* (101̄0)-oriented trigonal N₂OTi₆ surface in P3̄1m, #162, 13.4 Å thick film: r2SCAN+D3(BJ)-ATM γ_surf 3.10 J/m²
* (001)-oriented monoclinic C₃Ti₂W₂ surface in C2/m, #12, 15.4 Å thick film: DFT-PBEsol γ_surf 3.00 J/m²
* cubic Ni₂O₄Sn in Fd3̄m, #227: rSCAN magnetic moment per atom 0.57 μ_B/atom
* monoclinic Ag₃Ba₂CuO₄ in C2/m, #12: DFT-HSE06 onset energy of strong light absorption (abs. coeff. 10/μm) 3.591 eV, optical reflectivity at a wavelength of 589 nm 15.63 %, real part of the complex refractive index at 589 nm 2.308, 589 nm extinction coefficient 0.000, real part of the complex refractive index at 193 nm 1.858, 193 nm extinction coefficient 1.381
* LaPdSn in P31m, neutral Pd vacancy (next to 3 La and 6 Sn), 27-atom cell, from the pure elements: DFT-r2SCAN E_f 1.93 eV
* CdHgMgO3 in Cc: PBEsol+D3(BJ) CBM effective mass 0.12 m₀
* (0001)-oriented trigonal Au₂Pt₇ surface in P3̄1m, #162, 13.7 Å thick film: TM D(E) averaged from about 0.2 eV below to about 0.2 eV above EF 1.464 states/eV per atom
* (110)-oriented orthorhombic Ni₃Y₂ surface in Cmce, #64, 8.8 Å thick film: DFT-HSE06 D(E) averaged from about 0.2 eV below to about 0.2 eV above EF 0.547 states/eV per atom